DFT results

At the DFT-LDA level, LaTaO4 (Cmc21) (-3.6% biaxial strain in the (010) plane, other dimensions held) shows a calculated VBM–CBM gap of 3.36 eV.
At the DFT (PBEsol) level, ScMnAsO (P4/nmm) shows a lowest optical phonon frequency at Γ (imaginary shown as negative) of 79.37 cm^-1.
At the HSE06+D3(BJ) level, Sb2O2Se (P21/m) shows a calculated VBM–CBM gap of 2.26 eV.
At the DFT (PBEsol) level, Cd₃Be₂STe₄ (Imm2, #44) (P = 4 GPa) (remark: doubtful) shows a static dielectric constant ε0 of 10.8.